Simulation summary

Within r2SCAN, a ruthenium interstitial defect in YAl$_3$N$_4$ [Cm] (alloy with ordered site occupancies) (remark: a lower state may be missing; the spin is unsure) is found to have a no. of unpaired electrons for defect charge 0 of 2, a no. of unpaired electrons for defect charge -1 of 1, a no. of unpaired electrons for defect charge -2 of 0.0, a local magnetic moment on the Ru atom in charge state 0, within its PAW sphere of 1.51 μ_B and a local magnetic moment on the Ru atom in charge state -1, within its PAW sphere of 0.85 μ_B. The reaction [C4H9O3P]H* + MoF6 → [C4H9O3P]MoF5* + HF at a full inhibitor layer of butylphosphonic acid (bound by BuPO3H2 + OH* → PC4H10O3* + H2O; 3.4 per nm²) on amorphous SiO2 with 4.1 OH per nm² (1.45 nm² cell) was studied in HSE06-D3(BJ)//r²SCAN+rVV10 (remark: not checked against measurements; one patch of a glass that a learned potential made; the slab has a lower form), where its reaction energy including product desorption, relative to the separated reactants equals 0.36 eV.